Simulation summary

Ca2BiI (space group R-3m) by r²SCAN -> average electron effective mass 0.41 m_e
monoclinic Fe₃Pd₄ (space group C2/m) by HSE -> atomic volume 14.5 Å³ per atom
orthorhombic CoNi₃Si₄V₄ (space group Pmm2) by HSE -> formation enthalpy -0.18 eV atom⁻¹
orthorhombic Nb₃Pt₂W₃ (space group Pmm2) by r2SCAN+SOC -> atomic volume 16.4 Å³ per atom
tetragonal Pd₂PtV₃ (space group P4/mmm) by MS-PBEl -> atomic volume 13.8 Å³ per atom
tetragonal Fe₂O₅Y₂ (space group P4₂/m) by PET-OMat-S (machine-learned potential) -> lowest zone-center optical phonon frequency (negative if imaginary) 82.58 cm^-1
hexagonal boron monoselenide (space group P6₃/mmc) by r2SCAN+rVV10 -> bulk modulus B 108 GPa
orthorhombic CdHgSe₃Zn (space group Imm2) by PET-OMAD-S (machine-learned potential) -> atomic volume 26.3 Å³ per atom
monoclinic Li₂MoNa₂O₄ (space group C2/m) by r²SCAN -> DOS near E_F (about ±0.2 eV) 0.356 states/eV per atom, spin polarization near E_F 100 %, largest atomic spin magnetic moment 1.274 μB
orthorhombic AgAl₆CoRu₂ (space group Amm2), at 5 GPa by GGA-PBEsol -> DOS near E_F (about ±0.2 eV) 0.359 states/eV per atom
triclinic SeTe (space group P1) by PBEsol+D3(BJ) -> calculated bandgap energy 0.70 eV; vs expt.: Se0.5Te0.5 (alloy, P3121): optical gap = 0.75 eV (approximate, nominal composition, optical absorption)
orthorhombic CoMnV₆ (space group Cmmm), +1.5% biaxial strain in the (010) plane, other dimensions held by r²SCAN -> mean nearest-neighbour (NN) spacing 2.527 angstrom, shortest Co–neighbor distance in the first coordination shell 2.546 angstrom, largest Co–ligand distance in the first coordination shell 2.561 angstrom
tetragonal Au₅GaP (space group P4/mmm) by HSE -> formation enthalpy 0.09 eV atom⁻¹
InGaAl8As4P6 (space group Pm), -1.5% biaxial strain in the (001) plane by HSE -> a 6.750 angstrom, length of lattice vector b 3.892 angstrom, unit-cell edge length c 16.43 angstrom, calculated density 3.442 g/cc, mean nearest-neighbour (NN) spacing 2.379 angstrom, shortest Al–neighbor distance in the first coordination shell 2.349 angstrom
TiSn2NbSe8 (space group P3m1), -1% biaxial strain in the (0001) plane by r2SCAN+D3(BJ) -> a 3.646 angstrom, unit-cell edge length c 24.83 angstrom, calculated density 5.868 g/cc, mean nearest-neighbour (NN) spacing 2.631 angstrom, shortest Se–neighbor distance in the first coordination shell 2.569 angstrom, largest Se–ligand distance in the first coordination shell 2.665 angstrom
Y2TaNbSn2 (space group P-4m2) by GGA-PBEsol -> atomic volume 23.1 Å³ per atom